compound & case & method & remark & ¹¹⁵In quadrupole coupling C_Q (eQV_zz/h) [MHz] \\
\hline
melt-quenched amorphous InGaZnO₄ (quench rate 3 K/ps) & In atom (bonded to 6 O; 3.00 Å from the defect) at an O vacancy holding two H (charge +2; as one H on metal and a hydroxyl; the missing O was bonded to 2 In, 1 Ga and 1 Zn; nearest metals Ga at 1.9 Å, Zn at 2.1 Å, In at 2.3 Å, In at 2.5 Å and Zn at 3.3 Å) & HSE06 on r²SCAN geometries & such values missed their lab check, which had only other elements; a learned potential made the glass & 258 \\